First-principles data

r2SCAN+SOC + Boltzmann transport with a constant mean free path predicts that NbPbS2 (P63/mmc, no. 194) (r2SCAN structure) (remark: the same calculation in r2SCAN missed its lab check; so anisotropic that a polycrystal's value can lie far from the mean) has an ordinary RH (B ∥ a, B → 0, 295 K) of 8.63 ×10⁻¹⁰ m³/C, an ordinary Hall coefficient R0 in the low-field limit (T = 295 K, H ∥ c, negative for electrons) of 6.48 ×10⁻¹⁰ m³/C and a low-field ordinary Hall constant at 295 K, averaged over field directions (positive if hole-like) of 7.91 ×10⁻¹⁰ m³/C. scalar-relativistic r2SCAN predicts that a pair of neutral Se and La atoms in vacuum (lowest electronic state found) has an energy of the HOMO with the atoms 1.3 Å apart of -2.95 eV, an energy of the HOMO with the atoms 1.4 Å apart of -2.49 eV, an energy of the HOMO with the atoms 1.5 Å apart of -2.78 eV, an energy of the HOMO with the atoms 1.6 Å apart of -2.82 eV, an energy of the HOMO with the atoms 1.8 Å apart of -3.08 eV and an energy of the HOMO with the atoms 2 Å apart of -3.27 eV. transition-state theory with Eckart tunneling on ωB97M-V//ωB97X-D3(BJ) predicts that the gas-phase reaction SiCl3(CH2CH2CH3) + SiH3OH → SiCl2(OSiH3)(CH2CH2CH3) + HCl (second reactant: a molecular model of a lone silanol, in its smallest model; surface modeled: silica) (remark: not checked against measurements; part of the path wasn't followed, so the barrier may be higher) has a base-10 logarithm of the high-pressure-limit probability of reaction per collision at 100 °C of -14.8, a base-10 logarithm of the high-pressure-limit probability of reaction per collision at 200 °C of -13.0, a base-10 logarithm of the high-pressure-limit probability of reaction per collision at 300 °C of -11.8 and a base-10 logarithm of the high-pressure-limit probability of reaction per collision at 400 °C of -11.0. HSE06-D3(BJ)//r2SCAN+rVV10 gives the reaction O-H* + Hf(NEtMe)4 → O-Hf(NEtMe)3* + HNEtMe (Hf(NEtMe)4 = tetrakis(ethylmethylamido)hafnium) at a full inhibitor layer of bis(dimethylamino)dimethylsilane (bound by SiMe2(NMe2)2 + H* → SiC4H12N* + C2H7N; 2.1 per nm²), less one molecule per cell, on amorphous SiO2 surface with an OH density of 4.1 nm⁻² (1.45 nm² cell) (remark: not checked against measurements; one patch of a glass that a learned potential made; the reference layer relaxed to a lower form; the slab has a lower form) a ΔE‡ relative to the separated reactants of -0.71 eV, a barrier height measured from the adsorbed state of 0.30 eV, a reaction energy before product desorption, relative to the separated reactants of -1.97 eV and an energy of the separated products relative to the separated reactants of -1.58 eV. DFT-PBEsol predicts that SrTiO3 perovskite (1 Y replacing Ti, 1 H interstitial, 4-f.u. cell) (lowest arrangement found, stress-free, space group P1, pseudocubic axes a ≤ b ≤ c, single domain at 0 K and fixed strain) (remark: the same calculation in r2SCAN+rVV10 missed its lab check; the cell is polar, so this may be a frozen ferroelectric's response; omits the quantum motion that keeps real SrTiO3 non-polar) has a mean static dielectric constant ε0 of 53.8, a total (electronic + ionic) dielectric constant along a of 79.8, a total (electronic + ionic) dielectric constant along b of 57.3 and a total (ionic + electronic) dielectric constant in the c direction of 24.2. r2SCAN+rVV10 predicts that a 2-atom Ru cluster on bare MgO(100) (lowest form found, unreacted with the surface) (remark: this method missed its lab check) has an Eb/n relative to isolated adatoms (positive = attractive) of 1.29 eV, a dissociation energy for loss of one atom as an isolated adatom of 2.58 eV, an E/atom above the bulk metal of 4.05 eV and an E_bind per atom, free-atom reference (positive = stable) of 2.62 eV. HISS predicts that an N dangling bond (backed by two Si) near the interface of Si3N4 on the polar faces of Al0.25Ga0.75N (1.8 Å into the amorphous Si3N4 from interface 2, the N face, (000-1), of Al0.25Ga0.75N against Si3N4, total charge 0, reaction: among the atoms of N• + H2, a step that breaks N-H and N-H and forms N-Si, N-H and Si-H) (remark: one path at one site in one model; a more direct path may be much lower; the dangling bond's spin starts on another atom; more than one step, with one saddle converged; not checked against measurements) has a barrier for the forward reaction of 2.44 eV. DFT-r2SCAN predicts that an O atom (bonded to 1 In, 1 Ga and 2 Zn; 2.98 Å from the defect) at an O vacancy (charge +2; the missing O was bonded to 1 In, 1 Ga and 2 Zn; nearest metals Zn at 2.1 Å, Zn at 2.2 Å, Ga at 2.2 Å, In at 2.3 Å and Ga at 2.9 Å) in a-InGaZnO4 model prepared by cooling at 3 K/ps (remark: such values missed their lab check; a learned potential made the glass) has a C_Q(¹⁷O) of -1.57 MHz and an asymmetry parameter of the nuclear quadrupole interaction of 0.58.